DFT results

r2SCAN gives sigma-phase Nb2Rh a B0 of 221 GPa.

r2SCAN predicts that La2Pt8As [P4/mmm, #123] has a B0 of 162 GPa.

PBEsol predicts that CrRu3 [P6_3/mmc, #194] has a B0 of 327 GPa.

r2SCAN predicts that CoPd2 [Immm] has a B0 of 174 GPa.